{"formula": "step H2* + F* → HF* + H* on Mo(110) with a preadsorbed F coverage of 7.1 nm⁻²", "case": "1.12 nm² surface supercell", "xc": "r2SCAN+rVV10//rev-vdW-DF2", "remark": "the same calculation in rev-vdW-DF2 missed its lab check on clean surfaces' barriers; the layer rearranges into a higher form than its reference, and a lower one may exist; an adsorbed state may be short-lived", "reverse activation barrier from the separately adsorbed products [eV]": 0.46}
{"formula": "the reaction O2* → 2 O* on Ru/Si-terminated CsCl-type RuSi(110) precovered with 13.4 O per nm²", "case": "0.97 nm² cell", "xc": "rev-vdW-DF2", "remark": "this method missed its lab check on clean surfaces' barriers; the surface itself rearranges; the layer rearranges into a lower form than its reference; the layer has a lower arrangement that the search missed; the layer rearranges into a higher form than its reference, and a lower one may exist; may include a further rebuilding of the surface; the path may rise further; only an estimate, as no saddle converged", "reverse activation barrier from the separately adsorbed products [eV]": 3.75}